DFT results

Calculations on neutral Vac_{W} (site 2 of 3) in W3VS5Se3 (#156) (periodic cell with 36 atoms) with PBEsol+DMFT yield a largest lasting moment of a d shell in the paramagnet of 0.515 μB and a largest instantaneous moment of a d shell of 1.838 μB.

With vdW-DF-C09, we obtain for the (100) surface of Mg6AuZn (I4/mmm) (9.1 Å film) (remark: doubtful: it includes the strain energy of another functional's geometry) a surface energy of 1.06 J/m2.

Calculations on Ti substituting for Y in Y3MoO6 (R-3) (16.7% Ti) with GGA-PBEsol (remark: doubtful: this method may have relaxed the cell to another structure than the given one) yield a net spin moment of the cell of 5 μB and a largest spin moment on one atom of 1.690 μB.

Calculations on the ZrTa5Nb4(110) surface (#123) (slab thickness = 9.3 Å) with HSE yield a work function of 4.70 eV.

Calculations on HfTi2VSe8 (#10) with rVV10 yield a magnetic moment of 0.11 μB/atom.

With DFT-LDA, we obtain for HfZrNi3 (#36) (remark: doubtful: it includes the strain energy of another functional's geometry) a formation energy of -0.43 eV/atom.

Calculations on the SrHfB2C2(11-20) surface (#164) (slab thickness = 5.9 Å) with r²SCAN yield a density of states within about 0.2 eV of the Fermi level of 0.341 states/eV per atom.

With LAK, we obtain for NaInSe2 (#166) a calculated band gap of 1.78 eV.

With r2SCAN+SOC, we obtain for Au_{Nb} in A15 Nb3Ir (on 1 of 24 sublattice sites) (remark: doubtful: it includes the strain energy of another functional's geometry) a substitution energy of 0.99 eV.

With HSE, we obtain for In_{Ag} (10-fold site) in SrAg8Ga4 (#2) (on 1 of 16 sublattice sites) a substitution energy of 0.22 eV.

Calculations on the CuAl4(0001) surface (#166) (slab thickness = 11.1 Å) with r2SCAN+D3(BJ) yield a calculated band gap of 0.00 eV.

Calculations on the La2Pd6P(0001) surface (#166) (slab thickness = 17.0 Å) with rev-vdW-DF2 yield a work function of 4.42 eV.

Calculations on neutral Al_{Pt} in Rh2PtAl (#119) (periodic cell with 32 atoms) with LAK yield a density of states within about 0.4 eV of the Fermi level of 0.838 states/eV per atom.

With r²SCAN, we obtain for Ag_{Cu} in V5Cu (#12) (on 1 of 4 sublattice sites) a density of states within about 0.4 eV of the Fermi level of 1.089 states/eV per atom.

Calculations on FeCo4Pd5PtCu (#6) with GGA-PBEsol yield a density of states within about 0.4 eV of the Fermi level of 1.074 states/eV per atom, a spin polarisation near the Fermi level of -65.29 %, a largest spin moment on one atom of 2.977 μB and an energy of mixing from FeCo4Pt6Cu and FeCo4Pd6Cu in the Pmm2 structure of -5.628 meV/atom.

With r²SCAN, we obtain for the BaZnIn(010) surface (#12) (slab thickness = 5.0 Å) (remark: doubtful: it includes the strain energy of another functional's geometry) a surface energy of 0.55 J/m2.

With GGA-PBEsol, we obtain for neutral V_{Sc} in ScCrO3 (#62) (periodic cell with 40 atoms) (remark: not the ground state) a net spin moment of the cell of 21 μB and a largest spin moment on one atom of 2.172 μB.

With GGA-PBEsol, we obtain for Al2PN (#8) a lattice constant a of 6.063 Å, a lattice constant b of 10.37 Å, a lattice constant c of 5.580 Å and a β of the conventional cell of 90.21 °.

With optB86b-vdW, we obtain for the (11-20) surface of Pt2SnBi (P-6m2) (6.4 Å film) a density of states within about 0.2 eV of the Fermi level of 0.641 states/eV per atom.

With r²SCAN, we obtain for the (100) surface of CdHg4Se4Te (I-4m2) (6.6 Å film) a surface energy of 0.23 J/m2.

With r²SCAN, we obtain for Ga_{Zn} (6-fold site) in TaZn2 (#194) (12.5% Ga doping) a lattice constant a of 4.997 Å, a lattice constant c of 8.103 Å, a mean distance from the doped site to its 6 nearest neighbours of 2.537 Å and a change in volume per atom of 0.375 %.

With r2SCAN+D3(BJ), we obtain for VAlO3 (#11) (remark: not the ground state) a volume of 10.7 Å³/atom.

With HSE, we obtain for Zn3AsPO8 (#1) (remark: doubtful: it includes the strain energy of another functional's geometry) an energy of mixing from Zn3P2O8 and Zn3As2O8 in the P-1 structure of 0.433 meV/atom.

Calculations on neutral V_{Pd} in Mg2PdZn5 (#139) (32-atom supercell, referenced to the pure elements) with MS-PBEl (remark: doubtful: it includes the strain energy of another functional's geometry) yield a formation energy of 1.82 eV.

Calculations on ZrRhAu (#107) with MGGAC yield a density of states within about 0.2 eV of the Fermi level of 0.596 states/eV per atom and a mean Fermi velocity of 3.007 10⁵ m/s.

Calculations on the BaCoSi(100) surface (#129) (slab thickness = 5.8 Å) with r²SCAN yield a density of states within about 0.2 eV of the Fermi level of 0.601 states/eV per atom, a largest spin moment on one atom of 0.000 μB and a spin polarisation near the Fermi level of 9.64 %.

Calculations on Zr2Ti3VC6 (#123) with HSE12s yield a density of states within about 0.4 eV of the Fermi level of 0.188 states/eV per atom.

With r2SCAN+rVV10, we obtain for Ti6AlCdP (#190) a density of states within about 0.4 eV of the Fermi level of 1.020 states/eV per atom.

With GGA-PBEsol, we obtain for Y6ZnSe5 (C2/m) a density of states within about 0.4 eV of the Fermi level of 0.403 states/eV per atom, a shear modulus (Hill average) of 44.23 GPa, a Young's modulus (Hill average) of 111.7 GPa, a Poisson's ratio (Hill average) of 0.262, a longitudinal speed of sound in a polycrystal of 4.821 km/s and a transverse speed of sound in a polycrystal of 2.736 km/s.

Calculations on the Ti3W4(0001) surface (#166) (slab thickness = 12.7 Å) with HSE12s yield a work function of 4.50 eV.

With r²SCAN, we obtain for C_{O} (next to 1 Cu) in Sr2CuO3 (#71) (on 1 of 15 sublattice sites) a lattice constant a of 3.561 Å, a lattice constant b of 3.937 Å, a lattice constant c of 12.60 Å, a mean distance from the doped site to its nearest neighbour of 1.810 Å and a change in volume per atom of 1.764 %.

Calculations on a neutral Cu vacancy in Co3CuAl2 (P4mm) (24-atom cell) with HISS (remark: doubtful: the run may have ended in a false, metastable or unconverged electronic or spin state) yield a density of states within about 0.4 eV of the Fermi level of 0.243 states/eV per atom, a spin polarisation near the Fermi level of -8.81 % and a net spin moment of the cell of 20.34 μB.